{"formula": "w-aluminum nitride", "case": "nearest-neighbor Si_Al–V_Al pair, charge 0, spin 1, about C1 symmetry, nucleus: Al with 4 N at 1.87 to 1.89 Å, 3.79 Å from the atom with the most spin, mean of 2 alike", "xc": "r2SCAN on HSE06 geometries", "e²qQ/h of ²⁷Al [MHz]": 2.92, "Voronoi spin population of the atom [electrons]": -0.002}